Task: estimate the DFT (LDA) result for Ti₅Sn₃ (P6₃/mcm, No. 193).
Answer: DOS within ~0.4 eV of EF 0.970 states/eV per atom

Q: What does GAM give for a neutral H interstitial in Pb₂AsI (R3m, No. 160) (supercell of 28 atoms)?
A: The DOS within ~0.4 eV of EF is 0.176 states/eV per atom.

Task: estimate the hybrid DFT (HSE06) result for Cu₈Sn (I4/mmm, No. 139).
Answer: DOS within ~0.4 eV of EF 0.227 states/eV per atom

Task: estimate the hybrid DFT (HSE06) result for a Zr-on-Hf substitution in Hf₄Co₇Ge₆ (Im3̄m, No. 229) (1 out of 8).
Answer: DOS within ~0.4 eV of EF 0.419 states/eV per atom

Task: estimate the hybrid DFT (HSE06) result for Hf₁₂Zn₁₁CoN₄ (R3m, No. 160) (remark: doubtful: the average over energy may be far from the value at the Fermi level itself, and can even change the other way).
Answer: DOS within ~0.4 eV of EF 0.444 states/eV per atom

Task: estimate the DFT-PBEsol result for NiPtLi₁₂ (P2/m, No. 10).
Answer: DOS within ~0.4 eV of EF 0.411 states/eV per atom and ΔE_mix vs. R3̄m NiLi₆ and R3̄m PtLi₆ 0.185 meV atom⁻¹

Task: estimate the DFT-PBEsol result for Ti₂NbP (Cmcm, No. 63).
Answer: DOS within ~0.4 eV of EF 0.708 states/eV per atom, isotropic shear modulus μ (Hill approximation) 91.56 GPa, VRH Young's modulus 234.4 GPa, ω_max(Γ) of the simulation cell 421.4 cm⁻¹, VRH Poisson's ratio 0.280 and longitudinal sound speed in the polycrystalline material 7.063 km s⁻¹

Q: What does r2SCAN+D3(BJ)+SOC give for YAu₂ (I4/mmm, No. 139)?
A: The DOS within ~0.4 eV of EF is 0.352 states/eV per atom.

Q: What does DFT (r2SCAN) give for ordered Hf₀.₅Ti₀.₅Ag (Cmm2, No. 35)?
A: The DOS within ~0.4 eV of EF is 0.540 states/eV per atom, the isotropic shear modulus μ (Hill approximation) is 54.10 GPa, the VRH Young's modulus is 142.0 GPa, the VRH Poisson's ratio is 0.313, the longitudinal sound speed in the polycrystalline material is 4.423 km s⁻¹ and the S-wave velocity of the polycrystalline material is 2.309 km s⁻¹.

Q: What does hybrid DFT (HSE06) give for an In-on-Fe substitution in FeRh₂S₄ (I4₁/amd, No. 141) (1 out of 4) (remark: doubtful: the cell isn't fully relaxed)?
A: The DOS within ~0.4 eV of EF is 0.223 states/eV per atom, the spin polarization P close to the Fermi level is -68.59 %, the total spin magnetic moment of the cell is 11.07 μ_B and the largest atomic spin magnetic moment is 3.529 μ_B.

Task: estimate the DFT (r2SCAN) result for a Hg-on-Ga substitution in ordered In₀.₇₅Ga₀.₂₅Te (Cmmm, No. 65) (1 out of 4).
Answer: DOS within ~0.4 eV of EF 0.390 states/eV per atom

Q: What does BLYP give for a neutral Sc antisite on the Hf site in Sc₂Hf₂N₃ (P1̄, No. 2) (supercell of 28 atoms)?
A: The DOS within ~0.4 eV of EF is 0.333 states/eV per atom.

Task: estimate the DFT-PBEsol result for a neutral H interstitial in nickel monoboride (NiB) (C2/c, No. 15) (supercell of 32 atoms).
Answer: DOS within ~0.4 eV of EF 0.449 states/eV per atom

Q: What does DFT-PBEsol give for a neutral Mn vacancy (next to 4 Ge and 8 Mn) in ordered Mn₃Ge₀.₅Si₀.₅ (P4/mmm, No. 123) (supercell of 32 atoms)?
A: The DOS within ~0.4 eV of EF is 1.180 states/eV per atom, the spin polarization P close to the Fermi level is 40.28 %, the total spin magnetic moment of the cell is 37.58 μ_B and the largest atomic spin magnetic moment is 1.850 μ_B.

Task: estimate the rev-vdW-DF2 result for Cs2PdAuO4 (Amm2).
Answer: DOS within ~0.4 eV of EF 0.548 states/eV per atom

Q: What does DFT (r2SCAN) give for a Ni-on-Cu substitution (4-fold site) in Cu₅ZnO₈ (I4̄m2, No. 119) (1 out of 10) (remark: doubtful: the cells may be in different spin or electronic states, so their differences needn't come from the stated change)?
A: The DOS within ~0.4 eV of EF is 0.405 states/eV per atom, the spin polarization P close to the Fermi level is -25.52 % and the total spin magnetic moment of the cell is 18.89 μ_B.